{"formula": "H interstitial in amorphous In-Ga-Zn-O (In:Ga:Zn = 1:1:2)", "case": "mean over samples", "xc": "DD-PBE0 + transition-state theory with r2SCAN prefactors", "remark": "a learned potential made the glass; the activation energy is too high, to judge by measurements", "log₁₀ Dq (cm² s⁻¹), q = +1, at 100 °C": -17.4, "log₁₀ Dq (cm² s⁻¹), q = +1, at 200 °C": -14.1}
{"formula": "H interstitial in low-density amorphous InGaZnO4 (5.53 g/cm³)", "case": "168-atom sample no. 4", "xc": "HSE06 + transition-state theory with r2SCAN prefactors", "remark": "a learned potential made the glass; the activation energy is too high, to judge by measurements; corrected for the glass's own relaxation", "log₁₀ Dq (cm² s⁻¹), q = +1, at 100 °C": -19.3}